When CaYPd2P2 [P-3m1] is calculated with DFT (r2SCAN), the interband ε2 (0.5 eV) is 15, the interband ε2 (0.75 eV) is 15, the interband ε2 (1 eV) is 7.0, the interband ε2 (1.25 eV) is 9.1, the interband ε2 (1.5 eV) is 14 and the interband ε2 (2 eV) is 15.
When RhRu2Sc3 [P4/mmm, tetragonal] is calculated with DFT (r2SCAN), the interband ε2 (0.5 eV) is 51, the interband ε2 (0.75 eV) is 21, the interband ε2 (1 eV) is 12, the interband ε2 (1.25 eV) is 7.9, the interband ε2 (1.5 eV) is 6.3 and the interband ε2 (2 eV) is 9.8.
We ran DFT (r2SCAN) on TiMnAu4 [P4/mmm] and found that its interband ε2 (3 eV) is 15 and its interband ε2 (5 eV) is 9.9.
We ran DFT (r2SCAN) on Al10Ru2La [Cmcm, orthorhombic] and found that its interband ε2 (0.5 eV) is 38, its interband ε2 (0.75 eV) is 34, its interband ε2 (1 eV) is 29, its interband ε2 (1.25 eV) is 26, its interband ε2 (1.5 eV) is 28 and its interband ε2 (2 eV) is 36.